Simulation summary

Task: estimate the rVV10 result for CdGa$_{2}$SnO$_{6}$ (P$\bar{3}$m1).
Answer: V/N 12.7 Å3/atom